{"formula": "monoclinic Si", "sg": "C2/m", "case": "+2.4% biaxial strain in the (010) plane", "xc": "evGW@r²SCAN", "calculated minimum direct band gap [eV]": 1.695, "measured": "unstrained Si (phase not stated): smallest direct gap = 3.4 eV (4.2 K, at Γ point)"}
{"formula": "monoclinic RuZr5N5", "sg": "C2/m", "xc": "MS-B86bl", "calculated electronic band gap [eV]": 0.00}
{"formula": "C7H5IO2", "sg": "P21", "xc": "r²SCAN+D3(BJ)", "remark": "doubtful", "hole effective mass (harmonic mean over directions) [mₑ]": 1.950}
{"formula": "cubic MoCr4Al", "sg": "F-43m", "xc": "HSE06", "ΔH_f [eV per atom]": 0.66}
{"formula": "BaSrSe2O8", "sg": "P-3m1", "xc": "r2SCAN", "Voigt–Reuss–Hill shear modulus [GPa]": 17.14, "isotropic Young's modulus in the Voigt–Reuss–Hill (VRH) scheme [GPa]": 46.03, "elastic stiffness constant C11 [GPa]": 74.97, "elastic stiffness constant C12 [GPa]": 41.12, "elastic stiffness constant C13 [GPa]": 33.58}
{"formula": "rhombohedral In2Al2P3Sb", "sg": "R3m", "case": "-3% biaxial strain in the (11-20) plane, other dimensions held", "xc": "r2SCAN", "density of states within about 0.2 eV of the Fermi energy [states/eV per atom]": 0.062, "energy relative to the unstrained structure [meV atom⁻¹]": 24.29, "mean in-plane stress σ_∥ (positive = tensile) [GPa]": -5.478}
{"formula": "joséite-B (Bi4Te2S)", "xc": "vdW-DF3-opt2", "average volume per atom [A^3/atom]": 32.4}
{"formula": "tetragonal CoPt3Al12", "sg": "P4/mmm", "case": "-2.25% biaxial strain in the (001) plane", "xc": "r2SCAN", "a-axis lattice constant [Å]": 3.773, "c [Å]": 15.68, "density ρ [g/cc]": 7.198, "average nearest-neighbour interatomic distance [Å]": 2.655, "min. Pt–1NN distance [Å]": 2.668, "maximum distance from Pt to its first-shell neighbors [Å]": 2.798}
{"formula": "monoclinic CrPtPdNi", "sg": "P2/m", "xc": "r²SCAN+rVV10", "remark": "not the ground state; doubtful: it includes the strain energy of another functional's geometry", "ΔH_f [eV per atom]": -0.04}
{"formula": "Sr3NiO4", "sg": "Pm-3m", "xc": "AM05+U", "remark": "not the ground state", "hole effective mass (harmonic mean over directions) [mₑ]": 0.893, "Voigt–Reuss–Hill shear modulus [GPa]": 61.58, "isotropic Young's modulus in the Voigt–Reuss–Hill (VRH) scheme [GPa]": 153.0, "elastic stiffness constant C11 [GPa]": 198.0, "elastic stiffness constant C12 [GPa]": 49.48, "elastic stiffness constant C44 [GPa]": 54.31}
{"formula": "cubic BaSrZrTiO6", "sg": "F-43m", "case": "+4.5% uniaxial strain along [001]", "xc": "PBEsol", "calculated minimum direct band gap [eV]": 2.237}
{"formula": "trigonal ScAgSe2", "sg": "P-3m1", "case": "+0.75% biaxial strain in the (10-10) plane", "xc": "mBEEF", "electron band mass [mₑ]": 0.58}